Calculated properties

HfZrO₄ [P2₁], Y_Hf defect, atomically ordered alloy / DD-RSH-CAM / Y dopant offset from the lattice site at q = +1: 0.07 Å